DFT results

non-crystalline In–Ga–Zn oxide with [In]:[Ga]:[Zn] = 1:1:4, O atom (neighbours Ga at 1.90 Å (which has 4 O), Ga at 1.91 Å (4 O), Zn at 1.95 Å (4 O), Zn at 2.27 Å (4 O); 1.59 Å from the defect) at an O vacancy (charge +2; the missing O was bonded to 1 In, 1 Ga and 2 Zn; nearest metals Zn at 2.1 Å, Zn at 2.3 Å, Ga at 2.3 Å, In at 2.6 Å and Ga at 2.9 Å) | r2SCAN (remark: not checked against measurements; a learned potential made the glass; without the cell's charged background, about 0.2 eV higher per unit of positive charge; with the core hole its sign may differ) | initial-state O 1s binding-energy shift (relative to its element's mean in the defect-free film): 1.16 eV | initial-state O 1s binding-energy shift (relative to the same atom without the defect): 1.23 eV
short-circuited Mo(110)/wurtzite Al0.67Sc0.33N(0001)/Mo(110) capacitor, 8 cation planes thick, ordered alloy with zigzag chains of the rarer cation, bcc Mo strained to fit the film, abrupt single-domain model, with W in place of the metal of the electrode's first plane at its top interface | PBEsol with a finer k-mesh on r²SCAN+rVV10 geometries (remark: not checked against measurements) | energy difference between the polarities (polarized up minus down): -0.19 J/m²
Hf0.5Zr0.5O2 in the tetragonal P42/nmc structure with Pr replacing 18.8% of the cations, charge-balanced by vacancies on 4.69% of the O sites, stress-free, one quasi-random Hf13Zr13Pr6O61 cell | r²SCAN+rVV10 (remark: the tetragonal cell is distorted, and is tetragonal only on average; nearer to cubic than to tetragonal) | density: 7.946 g/cm³
the reaction N2O* → N2* + O* on Ru(0001) precovered with 2.9 tmm per nm², 1.02 nm² cell, tmm: trimethylenemethane | optB88-vdW//rev-vdW-DF2 (remark: not checked against measurements) | reaction energy (each species adsorbed separately): -2.59 eV
cyclo[CCHCHCHCHCH](ads) → CHCHCHCHCCH(ads) on W(110) | r²SCAN+rVV10//rev-vdW-DF2 (remark: not checked against measurements) | reaction energy (each species adsorbed separately): -1.63 eV
reaction in which H2O2 oxidizes the Si-Si bond of the silicon model cluster SiH2(SiH3)-SiH3 in water, 1 further explicit water, etchant at 1 mol/L, an alternative to the lowest path found, one-step oxidation | LC-ωPBE-D3(BJ)/SMD//B3LYP-D4 (remark: this method missed its lab check) | Gibbs energy barrier at 25 °C (largest rise from the reactants or any minimum reached first): 158.7 kJ/mol
CuCl(110), reaction Cu* + PMe3(g) → Cu(PMe3)* at a top Cu atom (originally bonded to 3 Cl), 1.60 nm² cell | rev-vdW-DF2//r²SCAN+rVV10 (remark: not checked against measurements; the whole slab distorted, so it may not be the real surface) | reaction energy of the ligand's uptake: -1.48 eV
amorphous SiO2 with 4.1 OH per nm², band of the O-H stretch of hydrogen-bonded OH bonded to Si (the lower in wavenumber of 2 such; one mode per cell) at the reacting site before the step O-H* + SiMe3(NC4H8) → O-SiMe2(NC4H8)* + CH4, 1.5 nm² cell | rev-vdW-DF2 (remark: one small patch, and a learned potential made the glass) | mean length of the stretching bonds: 0.985 Å
a single V adatom on bare TiN(100) | RPBE (remark: the same calculation in r2SCAN+rVV10 missed its lab check on metal adatoms; the program warned about an electronic state) | adsorption energy from the free atom (negative if bound): -2.008 eV
zinc-blende ZnS, bismuth dopant on a zinc site, with the pure elements as reservoirs | HSE06 (remark: not checked against measurements) | formation energy with Fermi level in mid gap: 3.16 eV | most stable charge with Fermi level in mid gap: 1 e | formation energy with Fermi level at valence band top (charge +1): 1.47 eV | formation energy with Fermi level at valence band top (charge 0): 3.91 eV | formation energy with Fermi level at valence band top (charge -1): 6.99 eV
CF2C(O)CHC(CF)O* → CC(O)CHC(CF2)O* + F* step on the (001) face of Al/Cu-terminated η2-CuAl, indexed with b < c < a | r²SCAN+rVV10//rev-vdW-DF2 (remark: not checked against measurements) | reaction energy (each species adsorbed separately): -2.61 eV
2H-WS2 (P63/mmc) with V on 3.12% of the W sites (5.7×10²⁰ cm⁻³), bulk layered crystal, periodic array of neutral dopants, at the undoped r2SCAN+rVV10 lattice, no spin-orbit coupling | TASK on r²SCAN+rVV10 geometries (remark: not checked against measurements) | band velocity relative to the undoped band's (corrected for the array's band folding, at the Fermi surface): 0.98 | spectral weight kept by the unfolded band (at the Fermi surface): 82 % | share of the band on V (at the Fermi surface): 12 % | share of the band on the replaced atom before doping (at the Fermi surface): 2.1 %
B1 MgO, nitrogen dopant on an oxygen site, net spin 0 μB at charge +3 and 1 μB at charge +2 | HSE06 (remark: it has rearranged away from the named sites; one charge is never the lowest (negative U)) | transition level above valence band (+3/+2): 0.45 eV | transition level below conduction band (+3/+2): 6.09 eV
CrF3(01-12) at its fivefold site, reaction Cr(hfac)* + 2 F* → Cr vacancy + CrF2(hfac)(g) at a top Cr atom (originally bonded to 5 F), 1.27 nm² cell | HSE06-D3(BJ)//r²SCAN+rVV10 (remark: not checked against measurements; includes a rearrangement of the surface) | desorption energy of the etch product: 6.60 eV
amorphous Al2O3 on amorphous In3GaZn2O8, O atom (bonded to 1 Al at 1.76 Å and 2 In at 2.06 to 2.09 Å; 2.9 Å from the defect's centre; 2.2 Å into the amorphous In3GaZn2O8 from the interface) at an O vacancy with added S (charge 0; 0.4 Å into the amorphous Al2O3 from the interface) in a stack | r²SCAN ΔSCF on HSE06 geometries (remark: atoms' shifts narrowly missed their lab check; one small model of the interface; includes a wider rearrangement of the stack) | core-level O 1s binding-energy shift (relative to the mean line inside the amorphous In3GaZn2O8 without the defect): 0.21 eV
wurtzite AlN, aluminum vacancy paired with an yttrium dopant on an aluminum site, charge -2, spin 1/2, about Cs symmetry, nucleus: N with 4 Al at 1.87 to 2.23 Å, 2.82 Å from the atom with the most spin | HSE06 | principal ¹⁴N hyperfine value (smallest in size): 6.49 MHz | principal ¹⁴N hyperfine value (middle in size): 6.56 MHz | principal ¹⁴N hyperfine value (largest in size): 16.1 MHz | core-polarization part of the isotropic ¹⁴N hyperfine coupling: -2.96 MHz
hydrogenated amorphous SiC with 42 atomic percent hydrogen (simulated as Si40C44H60), reaction Si-CH3 + CH3OH → Si-OCH3 + CH4 of one molecule with one Si-CH3 bond, at one 1.85 Å bond picked for a low transition state, with the attacked Si bonded to 4 C, and the leaving C to 3 H and 1 Si at angles of 105°, 111° and 116° to the bond, before the molecule comes | r²SCAN+rVV10 (remark: the glass is a bond-switching model) | Bader charge of the attacked Si: 2.78 e | Bader charge of the leaving C: -0.76 e
regular O atom (as a self-trapping site) near the interface of amorphous Al2O3 on amorphous InGaZn4O7, 3.0 Å into the amorphous Al2O3 from interface 1, at a site bonded to 2 Al | HSE06 (remark: one site in one model; shallow levels aren't counted) | stable charge with the Fermi level at the VBM of amorphous InGaZn4O7: 1 e | stable charge with the Fermi level at the CBM of amorphous InGaZn4O7: 0.00 e
interstitial C near the nitrided SiO2/4H-SiC(11-20) interface, 0.9 Å into the amorphous SiO2 from interface 2, bonded to 1 N at charge +2, bonded to 1 H + 1 O + 2 Si at charge -2 | r2SCAN (remark: one site in one model; the same calculation in HSE06 missed its lab check) | effective correlation energy U (charge +1): 0.44 eV
Si4O5N2 on Si(001), Si atom (bonded to 1 F at 1.58 Å, 2 O at 1.64 to 1.66 Å and 1 N at 1.76 Å; bonded to the added F; 2.5 Å into the amorphous Si4O5N2 from the interface) at an O vacancy with added 2 F (charge 0; 1.5 Å into the amorphous Si4O5N2 from the interface) in a stack | HSE06 (remark: one small model of the interface) | intrinsic-atomic-orbital (IAO) charge of Si (ground state): 1.81 e
Ge(100)-(2×1), with one OH and one H on each dimer, and every OH on the same side of the row, C atom (in C6H18HfN3; bonded to 3 H and N; one of 6 alike) of the adsorbed product of the step O-H* + Hf(NMe2)4 → O-Hf(NMe2)3* + HNMe2, coverage 0.78 per nm² | r²SCAN ΔSCF on r²SCAN+rVV10 geometries (remark: not checked against measurements; the product may have lower forms) | core-level C 1s binding-energy shift (relative to C bonded to 3 H and N in gaseous Hf(NMe2)4, a mean over 8 such atoms): -0.65 eV | initial-state part of the C 1s shift (relative to C bonded to 3 H and N in gaseous Hf(NMe2)4, a mean over 8 such atoms): 0.44 eV | final-state (screening) part of the C 1s shift (relative to C bonded to 3 H and N in gaseous Hf(NMe2)4, a mean over 8 such atoms): -1.09 eV
non-crystalline In-Ga oxide of metal composition In:Ga = 3:1, O atom (bonded to 4 In; 2.36 Å from the defect) at interstitial H (charge -1; as a hydroxyl; nearest metals Ga at 2.4 Å, In at 2.6 Å, In at 2.7 Å, In at 2.8 Å and In at 2.9 Å) | LAK on r²SCAN geometries (remark: such values missed their lab check; a learned potential made the glass; metals trap two of the electrons, and in HSE06 such forms are almost never as stable as charge +1; includes a lasting rearrangement of the glass) | quadrupole coupling C_Q of ¹⁷O: 2.13 MHz
single H adatom on clean RuO2(110) | transition-state theory on RPBE with rev-vdW-DF2's prefactor (remark: the same calculation in r2SCAN+rVV10 missed its lab check on barriers; the slab's magnetism may be an artefact) | rate per path of hopping in the second easiest direction (25 °C): 2.4e-23 s⁻¹ | rate per path of hopping in the second easiest direction (100 °C): 3.7e-16 s⁻¹ | rate per path of hopping in the second easiest direction (250 °C): 6.1e-08 s⁻¹ | rate per path of hopping in the second easiest direction (400 °C): 0.0022 s⁻¹
wurtzite-structure GaN containing 12.5 at.% beryllium and 12.5 at.% tin relative to total cations, stress-free, one quasi-random Ga36Be6Sn6N48 cell, uniform polarization reversal through the layered hexagonal structure | PBEsol (remark: not checked against measurements) | switching barrier: 396.0 meV per formula unit | energy of the reversed state relative to the start, with the dopants left in place: 0.0 meV per formula unit | spontaneous polarization (half the charge switched along c): 133.2 μC/cm²